First-principles data

Task: estimate the r²SCAN result for Sr2AgZnF8 [P-1, no. 2].
Answer: hole mass (at 2° from [1−10]) 6.1 m_e and hole mass (at 21° from [11−1]) 36 m_e

Task: estimate the r²SCAN+rVV10 result for C11H9ClN2O2 [P-1, no. 2].
Answer: hole mass (at 17° from [1−1−1]) 3.3 m_e, hole mass (at 36° from [111]) 7.9 m_e and hole mass (at 19° from [01−1]) 10 m_e

Task: estimate the r²SCAN+rVV10 result for CIPS (copper indium thiophosphate).
Answer: hole mass (along a) 0.69 m_e, hole mass (along b) 0.77 m_e and hole mass (normal to the ab plane) 33 m_e

Task: estimate the r²SCAN+rVV10 result for ZnIn2Te3S [P1, no. 1].
Answer: hole mass (at 20° from [1−10]) 0.27 m_e, hole mass (at 19° from c) 0.66 m_e and hole mass (at 26° from [11−1]) 2.4 m_e